Computed values

| Compound | Case | Method | Remark | Result |
|---|---|---|---|---|
| COOH adsorbed on Mo(321) with a precoverage of 2.7 CH2CHCH2 nm⁻² | lateral cell area: 1.11 nm² | rev-vdW-DF2 | this method missed its lab check on clean surfaces | E_f [H2O(g)/CH4(g)/H2(g) reference] 0.54 eV; ΔE_ads relative to the clean surface (positive = weaker adsorption) 0.17 eV |
| CH2CH2I adsorbed on Rh(111) precovered with 1.9 acac per nm² | 1.57 nm² cell, acac: acetylacetonate | rev-vdW-DF2 | this method missed its lab check on clean surfaces; an adsorbed state may be short-lived | E_f [CH4(g)/HI(g)/H2(g) reference] 0.72 eV |
| Hf-site Zn near the a-HfO2/a-InGaZnO4 interface | 2.6 Å into amorphous HfO2 from interface 2, site bonded to 6 O, EF at the VBM of amorphous InGaZnO4, vs hcp Zn and hcp Hf | HISS | one site in one model; a hybrid's energy for a metal is a doubtful reference; not checked against measurements | formation energy of the defect with charge q = -1 11.85 eV; formation energy of the defect with charge q = -2 13.71 eV |
| CHCC(O)O adsorbed on Ir(100) | - | RPBE//rev-vdW-DF2 | the same calculation in rev-vdW-DF2 missed its lab check | E_f [CH4(g)/H2O(g)/H2(g) reference] 5.07 eV |
| a Si vacancy near the interface of HfO2 on Si(001) | 4.6 Å into the Si from interface 2, the lower (001) face of Si against HfO2, at a site bonded to 4 Si, Fermi level at the VBM of Si, against Si | DFT-r2SCAN | one site in one model; not checked against measurements | formation energy of the defect with charge q = +2 3.90 eV; formation energy of the defect with charge q = +1 3.64 eV; formation energy of the defect with charge q = 0 3.41 eV |
| Ni(CH3CH(CH2)NC(CH3)NCH(CH3)CH3)(iPr-amd) adsorbed on Ni/Si-terminated NiSi(010) (axes b < a < c) | iPr-amd: N,N'-diisopropylacetamidinate | rev-vdW-DF2 | this method missed its lab check; the surface itself rearranges; some starts fell apart, so it may be short-lived | formation energy ΔEf with respect to solid nickel and gaseous CH4, NH3 and H2 10.25 eV |
| hydrogen at an interstitial site near the junction of orthorhombic-phase HfO2(100) and amorphous SiO2 | 4.0 Å into the orthorhombic HfO2 from interface 2, bonded to 1 O at charge +1, bonded to 3 Hf at charge -1, Fermi level at the VBM of orthorhombic HfO2, against H2 molecules | DFT-HSE06 | one site in one model; not checked against measurements | formation energy of the defect with charge q = +1 -2.72 eV; formation energy of the defect with charge q = -1 5.26 eV |
| Al-site Si near the a-Al2O3/a-InGaZn4O7 interface | 2.0 Å into the amorphous Al2O3 from interface 1, at a site bonded to 4 O, Fermi level at the VBM of amorphous InGaZn4O7, against Si and fcc Al | DFT-HSE06 | one site in one model; not converged with the cell's size; a hybrid's energy for a metal is a doubtful reference; not checked against measurements | formation energy of the defect with charge q = +1 -1.73 eV |
| N(CH3)2 on Al/Rh-terminated RhAl(110) with 11.9 preadsorbed Al atoms/nm² | lateral cell area: 1.01 nm² | r2SCAN+rVV10//rev-vdW-DF2 | the same calculation in rev-vdW-DF2 missed its lab check on clean surfaces | E_f [CH4(g)/NH3(g)/H2(g) reference] 0.44 eV; ΔE_ads relative to the clean surface (positive = weaker adsorption) -1.05 eV |
| SiH2Cl adsorbed on a silicon-terminated Mo3Si(110) slab precovered with 7.4 bromine atoms per nm² | lateral cell area: 1.35 nm² | rev-vdW-DF2 | this method missed its lab check on clean surfaces | E_f [SiH4(g)/HCl(g)/H2(g) reference] -0.45 eV; ΔE_ads relative to the clean surface (positive = weaker adsorption) 1.53 eV |
| Cu(CF3C(O)CC(CF3)O) adsorbed on Al/Cu-terminated η2-CuAl(001) (axes b < c < a) | - | rev-vdW-DF2 | this method missed its lab check | ΔEf (vs. Cu(s), H2O(g), CH4(g), HF(g), H2(g)) 8.35 eV |
| tin in place of silicon close to where SiO2 meets the polar surfaces of the 4H polytype of SiC | 1.2 Å into the amorphous SiO2 from interface 2, the C face, (000-1), of 4H-SiC against SiO2, at a site bonded to 1 C + 3 O, Fermi level at the VBM of 4H-SiC, against grey Sn and Si | DFT-r2SCAN | one site in one model; not checked against measurements | formation energy of the defect with charge q = 0 5.33 eV |
| atomic H adsorbed on Ru(10-15) precovered with 3.0 tmm per nm² | 1.35 nm² cell, tmm: trimethylenemethane | optB88-vdW//rev-vdW-DF2 | the same calculation in rev-vdW-DF2 missed its lab check on clean surfaces; the search may have missed a lower arrangement of the layer | formation energy E_f with respect to gaseous H2 -0.46 eV; ΔE_ads relative to the clean surface (positive = weaker adsorption) 0.15 eV |
| Pt(c-CCHCHCHCH)(CH3)3 adsorbate on the (111) facet of Pt | - | optB88-vdW//rev-vdW-DF2 | the same calculation in rev-vdW-DF2 missed its lab check; an adsorbate's ring lies on the surface, and has nearly left its metal; a pose with a barely broken bond is lower; some starts fell apart, so it may be short-lived | formation energy (reference species: Pt(s), CH4(g), H2(g)) 6.94 eV |
| interstitial O near the a-Al2O3/a-InGaZnO4 interface | 4.1 Å into the amorphous InGaZnO4 from interface 2, bonded to 1 Ga + 1 O + 1 Zn at charge 0, bonded to 1 Al + 2 In + 1 Zn at charge -2, Fermi level at the VBM of amorphous InGaZnO4, against O2 molecules | HISS | one site in one model; not converged with the cell's size; its depth differs with its charge; not checked against measurements | formation energy of the defect with charge q = -1 3.42 eV |
| NiCl* on Al/Ni-terminated NiAl(110) with Ni* preadsorbed at 22.4 nm⁻² | lateral cell area: 0.94 nm² | optB88-vdW//rev-vdW-DF2 | the same calculation in rev-vdW-DF2 missed its lab check on clean surfaces; the surface itself rearranges; the layer rearranges into a higher form than its reference, and a lower one may exist; an adsorbed state may be short-lived | formation energy (reference species: Ni(s), HCl(g), H2(g)) -1.47 eV; ΔE_ads relative to the clean surface (positive = weaker adsorption) -0.88 eV |